{"compound": "Cd3SnSe4", "space_group": "I-42m", "system": "Ga substituting for Sn, 1 in 4", "method": "DFT-PBEsol", "ΔE_sub [eV]": -0.23}
{"compound": "Y₆Si₂SbTe₃", "space_group": "P-1", "system": "neutral Te vacancy (VTe) (site 2 of 2), 36-atom simulation cell, with respect to the elemental phases", "method": "BEEF-vdW", "remark": "doubtful: it includes the strain energy of another functional's geometry", "ΔE_f [eV]": 3.89}
{"compound": "Ta(311)", "space_group": "Im-3m", "system": "slab thickness = 3.5 Å", "method": "DFT (LDA)", "density of states N(E) averaged over approximately E_F ± 0.2 eV [states/eV per atom]": 1.479}
{"compound": "In₅P₂AsSb₂(100)", "space_group": "Imm2", "system": "slab thickness = 8.7 Å", "method": "DFT-PBEsol", "specific surface energy [J/m2]": 0.51}
{"compound": "PdAl₅", "space_group": "I4/mcm", "system": "neutral Al vacancy (VAl) (10-fold site), 48-atom supercell", "method": "DFT-PBEsol", "density of states N(E) averaged over approximately E_F ± 0.4 eV [states/eV per atom]": 0.310}
{"compound": "In₅Al(100)", "space_group": "Cmmm", "system": "slab thickness = 10.1 Å", "method": "BEEF-vdW", "remark": "doubtful: it includes the strain energy of another functional's geometry", "specific surface energy [J/m2]": 0.31}
{"compound": "Hf₆AlInP₂", "space_group": "Amm2", "method": "DFT-r2SCAN", "formation enthalpy [eV per atom]": -0.70}
{"compound": "Sc₅GeS₄", "system": "slab model of the (110) surface, parent-cubic {210} orientation, thickness of about 12 Å, with replacement of the outermost scandium by lutetium", "method": "DFT-PBEsol", "density of states N(E) averaged over approximately E_F ± 0.2 eV [states/eV per atom]": 0.467}
{"compound": "K₂NiF₆(110)", "space_group": "Fm-3m", "system": "slab thickness = 11.4 Å", "method": "DFT-r2SCAN", "electron affinity χ [eV]": 6.35}
{"compound": "PdAuBi₄(010)", "space_group": "P2₁/c", "system": "slab thickness = 3.4 Å", "method": "DFT-r2SCAN", "vacuum work function [eV]": 4.65}
{"compound": "Zr4NiS8", "space_group": "C2/m", "method": "DFT-PBEsol", "Debye temperature derived from elastic moduli [K]": 369.1}
{"compound": "Cd₄GeSiO₈", "space_group": "P2/m", "system": "neutral Ge interstitial (Geᵢ), 28-atom supercell", "method": "RS-DDH", "theoretical width of the largest electronic gap close to E_F [eV]": 1.452, "theoretical E_LUMO − E_HOMO [eV]": 0.722}
{"compound": "AuGa(11-20)", "space_group": "P6₃/mmc", "system": "slab thickness = 7.7 Å", "method": "DFT-PBEsol", "vacuum work function [eV]": 4.41}
{"compound": "RuNiAl₁₂", "space_group": "Amm2", "system": "neutral Al vacancy (VAl) (next to 10 Al and 1 Ni), 42-atom supercell", "method": "DFT (LDA)", "density of states N(E) averaged over approximately E_F ± 0.4 eV [states/eV per atom]": 0.378}
{"compound": "SnZnSSe", "space_group": "P3m1", "system": "free-standing 2D crystal, layer number N = 1", "method": "GLLB-SC", "harmonic average of the effective mass of holes over crystal directions [m₀]": 2.138}
{"compound": "LaHCl₂", "space_group": "P6₃/mmc", "system": "neutral La vacancy (VLa), 32-atom supercell", "method": "optB88-vdW", "theoretical E_LUMO − E_HOMO [eV]": 1.026}
{"compound": "Lu₅ScRu₄Al₂", "space_group": "I4/mmm", "method": "DFT-PBEsol", "theoretical energy band gap [eV]": 0.00}
{"compound": "Y₃Fe₈Ni", "space_group": "R-3m", "system": "neutral Fe vacancy (VFe) (7-fold site), 36-atom supercell", "method": "DFT-PBEsol", "average outward movement of the atoms coordinating the defect site [Å]": 0.037, "displacement d_max of the most displaced host atom [Å]": 0.166}
{"compound": "Ca₂Pt₇CuP₃", "space_group": "I-4m2", "system": "neutral P vacancy (VP) (5-fold site), 26-atom simulation cell, with respect to the elemental phases", "method": "DFT-PBEsol", "remark": "doubtful: the cell's symmetry or starting geometry may have kept it from a lower structure", "ΔE_f [eV]": 3.26}
{"compound": "Hf₂RuSi₂(100)", "space_group": "P4/mbm", "system": "slab thickness = 9.4 Å", "method": "MACE-MPA-0 (machine-learned potential)", "specific surface energy [J/m2]": 2.20}
{"compound": "In₅Ga₂Sn₄", "space_group": "C2/m", "system": "neutral Sn vacancy (VSn) (8-fold site), 33-atom simulation cell, with respect to the elemental phases", "method": "SOGGA", "remark": "doubtful: it includes the strain energy of another functional's geometry", "ΔE_f [eV]": 0.69}
{"compound": "W₅RuIr₄", "space_group": "P4/mmm", "method": "DFT-PBEsol", "remark": "without LO-TO splitting", "ω_max(Γ) [cm-1]": 215}
{"compound": "HfNi₂B₂", "space_group": "I4/mmm", "method": "DFT-HSE06", "density of states N(E) averaged over approximately E_F ± 0.4 eV [states/eV per atom]": 0.356}
{"compound": "NbW₂MoSe₈", "space_group": "Cm", "system": "neutral W vacancy (VW) (site 1 of 2), 24-atom supercell", "method": "optB88-vdW", "density of states N(E) averaged over approximately E_F ± 0.4 eV [states/eV per atom]": 0.185}
{"compound": "NaSrLaBr₆", "space_group": "P3", "system": "neutral H in an interstitial position (Hᵢ), 27-atom supercell", "method": "DFT-PBEsol", "total magnetization of the cell [Bohr magnetons]": 1}
{"compound": "In₃Ga₂N₅", "space_group": "I-4m2", "method": "DD-RSH-CAM", "theoretical width of the largest electronic gap close to E_F [eV]": 1.127, "theoretical E_LUMO − E_HOMO [eV]": 1.127}
{"compound": "YNbAsO", "space_group": "P4/nmm", "method": "DFT-HSE06", "remark": "doubtful: it includes the strain energy of another functional's geometry", "formation enthalpy [eV per atom]": -2.06}
{"compound": "Zr₅TiO₈", "space_group": "Cmmm", "method": "PBEsol+DMFT", "maximum dynamically screened moment of a d shell in the paramagnetic state [Bohr magnetons]": 0.327, "maximum equal-time d-shell moment [Bohr magnetons]": 1.435, "mass enhancement factor": 1.214}
{"compound": "Mg₂GeSiN₄", "space_group": "Pmn2₁", "system": "In incorporated on the Si sublattice (InSi), sublattice concentration 1/4", "method": "DFT-HSE06", "theoretical width of the largest electronic gap close to E_F [eV]": 2.393, "theoretical E_LUMO − E_HOMO [eV]": 0.980, "total magnetization of the cell [Bohr magnetons]": 1, "max. atomic spin moment m_s [Bohr magnetons]": 0.575}
{"compound": "Y₃Cu₇Zn₂", "space_group": "C2/m", "method": "DFT-r2SCAN", "unit-cell parameter a [Å]": 8.975, "b-axis lattice constant [Å]": 5.176, "unit-cell edge length c [Å]": 8.780}
{"compound": "HfCuGe2", "space_group": "P4/nmm", "method": "DFT-PBEsol", "formation enthalpy [eV per atom]": -0.48}
{"compound": "Rb2CN2", "space_group": "C2/m", "system": "B substituting for C, 1 in 7", "method": "MS0", "total magnetization of the cell [Bohr magnetons]": 1, "max. atomic spin moment m_s [Bohr magnetons]": 0.359}